Simulation summary

Within DFT-PBEsol, HfNb2Ni6Ga3 (space group Immm, no. 71) is found to have an E_f of -0.45 eV per atom.